Within TPSS, monoclinic HfSnS₄ (Pc, No. 7) (cell parameters taken from HfTiS₄) is found to have a calculated band gap of 0.33 eV.

Experimentally, unstrained MoN (phase not stated) has a band gap of 0 eV (a metal, no gap). MoN (P-6m2) (on the lattice of NbN) was studied in AM05, where its calculated band gap equals 0.00 eV.

Within r2SCAN, ScBiTi2O6 (R3) is found to have a calculated band gap of 0.00 eV.

When Ga0.5In0.5Sb (alloy, F-43m) is measured, the band gap is 0.34 eV. Within AM05, CuAu-ordered GaInSb₂ is found to have a calculated band gap of 0.00 eV.

cubic YPtBi (F-43m, No. 216) (+2% axial strain along [111] at fixed cross-section) was studied in HSEsol, where its calculated band gap equals 0.00 eV.

Within PBE+D3(BJ), ZnCl2 (R-3m) is found to have a calculated band gap of 4.21 eV.

A 2D sheet of GeBi₂STe₃ (+3% in-plane uniaxial strain perpendicular to the shortest lattice vector) was studied in PBE (remark: doubtful: the k-points may have missed a band edge, or a crossing of bands), where its calculated band gap equals 0.23 eV.

monoclinic GaAlSb₂ (Cm, No. 8) was studied in HSE06@PBE, where its calculated band gap equals 1.23 eV.

Within HSE03, a 2D sheet of Si is found to have a calculated band gap of 0.00 eV.

monoclinic MnCl₂ (C2/m, No. 12) was studied in HSEsol, where its calculated band gap equals 4.88 eV.

trigonal Sn₄S₃Se₄Te (P3m1, No. 156) (uniaxial [0001] strain of +3%) was studied in r2SCAN+D3(BJ), where its calculated band gap equals 0.00 eV.

orthorhombic YScAlN₃ (Amm2, No. 38) (external pressure of 12 GPa) was studied in WC, where its calculated band gap equals 0.25 eV.

Within LDA, W3Mo3B2P2 (Amm2) (+2% biaxial strain in the (001) plane, other dimensions held) is found to have a calculated band gap of 0.00 eV.

orthorhombic Sc₂ZrSiO₇ (Cmc2₁, No. 36) was studied in PBE, where its calculated band gap equals 2.31 eV.

CsTaS3 (P63mc) (+2% biaxial strain in the (0001) plane) was studied in HSE06@PBE, where its calculated band gap equals 1.34 eV.

Within HSE06@PBE, a 2D sheet of BiSbSeTe₂ (uniaxial Δa/a_0 = -1.5%, with a the shortest lattice vector) is found to have a calculated band gap of 1.14 eV.